First-principles data

formula; symmetry; method; result; experiment
InSbO₄; I4₁md; r2SCAN; "D_calc 6.78 g/cm^3; energy relative to the most stable decomposition products 39 meV per atom; cohesive energy 4.40 eV per atom"; InSbO4 (tetragonal, P42/mnm): density 6.89 g/cm³ (calculated from lattice parameters)
chalcopyrite LiInTe2; I-42d; r2SCAN; "D_calc 4.69 g/cm^3; energy relative to the most stable decomposition products -55 meV per atom; cohesive energy 2.91 eV per atom"; density 4.87 g/cm³ (tetragonal)
Zn₂Ni₇Te; P4/nmm; PBE; "D_calc 8.06 g/cm^3; energy relative to the most stable decomposition products -1 meV per atom; cohesive energy 3.94 eV per atom; DOS(EF) 1.09 per eV per atom"; -
HfGeBr₆; R-3; HSE06+D3; D_calc 5.29 g/cm^3; -